Simulation summary

According to r²SCAN molecular dynamics, the Al primary knock-on atom (PKA) in AlSb in F-43m (bonded to 4 Sb, 144-atom cell at 0 K, kicked about 3° off [111], 3° from pointing at a bonded neighbour, on a line that passes 0.1 Å from the Sb atom 2.7 Å ahead, one trajectory after a recoil of 13.1 eV) has a kinetic energy of the struck atom (at 408.19 fs) of 0.08 eV, a kinetic energy of the struck atom (at 607.85 fs) of 0.01 eV and a kinetic energy of the struck atom (at 914.64 fs) of 0.01 eV.

According to r²SCAN molecular dynamics, the Te primary knock-on atom (PKA) in Sb2Te3 (tetradymite structure, bonded to 6 Sb, 140-atom cell at 0 K, at r2SCAN+rVV10's lattice, kicked along [0.09 0.91 -1 -0.23], 41° from pointing at a bonded neighbour, on a line that passes 0.9 Å from the Te atom 4.3 Å ahead, one trajectory after a recoil of 17.2 eV) has a kinetic energy of the struck atom (at 885.48 fs) of 0.13 eV and a kinetic energy of the struck atom (at 1320.48 fs) of 0.14 eV.